1. InGaZnO$_4$ (amorphous), Ga atom (bonded to 4 O; 3.08 Å from the defect) at interstitial H (charge -1; as a hydroxyl; nearest metals In at 2.5 Å, In at 2.5 Å, In at 2.6 Å, Zn at 2.9 Å and Ga at 3.1 Å): r²SCAN (remark: such values missed their lab check; a learned potential made the glass; metals trap two of the electrons, and in HSE06 such forms are almost never as stable as charge +1; includes a lasting rearrangement of the glass) ⁷¹Ga quadrupole coupling C_Q (eQV_zz/h) 12.8 MHz, electric field gradient asymmetry parameter 0.16